Task: estimate the DD-r2SCAN result for N$_{i}$ in monoclinic HfO$_2$ (P2$_1$/c, No. 14) (total magnetization (μB): 0 for q = +1, 1 for q = 0, metastable minimum for q = +1) (remark: a lower electronic state was found; such values missed their lab check).
Answer: relaxation energy (charge +1, from the geometry of charge 0) 2.17 eV

Task: estimate the r²SCAN result for Au$_{Ga}$ in monoclinic InGaZnO$_4$ (P2/m, No. 10) (ordered-cation model, N↑ − N↓ equivalent to 1 μB at q = +1 and 0 μB at q = 0) (remark: from an extrapolated curve; such values missed their lab check).
Answer: relaxation energy (charge +1, from the geometry of charge 0) 0.48 eV and Huang Rhys factor (charge +1, from the geometry of charge 0) 12

Q: What does DD-r2SCAN give for interstitial C in alpha-Al2O3 (R-3c) (net spin 1 μB at charge +1 and 0 μB at charge 0, in a metastable form at charge +1) (remark: one charge is never the lowest (negative U); a lower electronic state was found; such values missed their lab check)?
A: The relaxation energy (charge +1, from the geometry of charge 0) is 1.55 eV, the Huang Rhys factor (charge +1, from the geometry of charge 0) is 19, the effective phonon energy (charge +1, along the +1/0 configuration coordinate) is 75 meV, the relaxation energy (charge 0, from the geometry of charge +1) is 1.60 eV, the Huang Rhys factor (charge 0, from the geometry of charge +1) is 20 and the effective phonon energy (charge 0, along the +1/0 configuration coordinate) is 75 meV.

Task: estimate the HSE result for As on Si's site next to interstitial C in diamond cubic Si (Fd-3m) (net spin 0 μB at charge +1 and 1 μB at charge 0, in a metastable form at charge 0) (remark: such values missed their lab check).
Answer: relaxation energy (charge +1, from the geometry of charge 0) 0.15 eV, Huang Rhys factor (charge +1, from the geometry of charge 0) 6.2, effective phonon energy (charge +1, along the +1/0 configuration coordinate) 23 meV, relaxation energy (charge 0, from the geometry of charge +1) 0.06 eV, Huang Rhys factor (charge 0, from the geometry of charge +1) 3.1 and effective phonon energy (charge 0, along the +1/0 configuration coordinate) 19 meV